{"formula": "sodium copper selenide NaCuSe₂", "sg": "Pnnm", "xc": "r²SCAN shifted to the HSE06 gap", "n_∞": 3.32, "high-frequency relative permittivity": 11.0, "double refraction at long wavelengths": 1.678, "birefringence (λ = 589 nm)": 0.494, "direct-transition absorption onset at α = 1 × 10⁴ cm⁻¹ [eV]": 1.48, "calculated absorption onset relative to the band gap [eV]": 0.55}